La2RuSn4 (Amm2) | r2SCAN | shear modulus 28.8 GPa | Young's modulus 75.8 GPa | Poisson ratio 0.32 | density 7.49 g/cm³ | hydrostatic bulk modulus 68.5 GPa | universal anisotropy index 0.33
Ni5B16 (Pmma) | r2SCAN | volume 7 Å³ per atom
TaCrFe4 (P-3m1) | r2SCAN | mean Bader basin volume (Ta) 15.2 Å³ | mean Bader basin volume (Cr) 12.6 Å³ | mean Bader basin volume (Fe) 12.9 Å³
Ba2Pd4Sn3Sb (P-4m2) | r2SCAN | width of hyperbolic range 0.00 eV | mean interband ε2 from 800 to 2500 nm 36
kagome Fe3Sn2 | r2SCAN | field gradient Vzz (Fe) -3.39 ×10²¹ V/m² | field gradient's asymmetry (Fe) 0.36
Sc5Co4Rh (P4/mmm) | r2SCAN | largest spin moment within a sphere 1.22 μB
Ba2Pd4SnSb3 (P-4m2) | r2SCAN | absorption of a small sphere in water (400 to 700 nm) 28 μm²/μm³ | absorption of a small sphere in water (700 to 1350 nm) 7.4 μm²/μm³
K2CoS2 (Ibam) | r2SCAN+rVV10 | largest spin moment within a sphere 2.24 μB
C12H8CdCl2N2 (C2/c) | r2SCAN+rVV10 shifted to the HSE06 gap | refractive index at long wavelengths 1.91 | electronic permittivity 3.64 | refractive index at 589 nm 2.00 | birefringence at long wavelengths 0.526 | birefringence at 589 nm 0.640 | Abbe number 13
NaSi3BO8 (P-1) | r2SCAN | electron mass (at 10° from c) 0.50 m_e | electron mass (at 14° from the normal to the ac plane) 0.52 m_e | electron mass (at 20° from [1−10]) 0.53 m_e
Ca2NbN3 (C2/c) | r2SCAN + SOC | valence spin splitting 0.00 meV | valence spin splitting coefficient α 0.00 eV Å | conduction spin splitting 0.00 meV | conduction spin splitting coefficient α 0.00 eV Å
NaLi2PdCl6 (P1) | r2SCAN | site moments (Pd) 0.55 μB
LaCm(PO4)2 (I-4m2) | r2SCAN | sizes of spin moments (with spin-orbit coupling, Cm) 6.34 μB | net spin moment (with spin-orbit coupling) 6.84 μB per formula unit
Cs2OsBr2Cl4 (I4/mmm) | HSE06 | computed band gap 1.5 eV
Li2BaMnV2O8 (P-3) | r2SCAN+U | mean Bader basin volume (Li) 3.1 Å³ | mean Bader basin volume (Ba) 22.6 Å³ | mean Bader basin volume (Mn) 9.7 Å³ | mean Bader basin volume (V) 7.5 Å³ | mean Bader basin volume (O) 15.1 Å³
Cs2AsTe3 (P21/c) | r2SCAN+rVV10 | field gradient Vzz (As) -13.3 ×10²¹ V/m² | field gradient's asymmetry (As) 0.47 | quadrupole coupling size (As) 100 MHz | highest NQR line (As) 51.9 MHz